First-principles data

A 2D sheet of ZrHfS₄ was studied in PBE, where its ionization energy equals 6.45 eV.